Computed values

* Pd$_{2}$Cu (I4/mmm), (101) surface plane, 13.2 Å slab: DFT-HSE06 (remark: doubtful: it includes the strain energy of another functional's geometry) surface energy γ 1.58 J/m2
* Rb$_{3}$Li$_{2}$I$_{5}$ (Immm), (010) surface plane, 12.2 Å slab: r2SCAN+D3(BJ)-ATM surface energy γ 0.16 J/m2
* Rh$_{3}$Al$_{4}$ (R$\bar{3}$m), (0001) surface plane, 6.7 Å slab: HSE12+SOC (remark: doubtful: it includes the strain energy of another functional's geometry) surface energy γ 1.66 J/m2
* YAl (Cmcm), (001) surface plane, 4.4 Å slab: DFT-r2SCAN (remark: doubtful: it includes the strain energy of another functional's geometry) surface energy γ 1.27 J/m2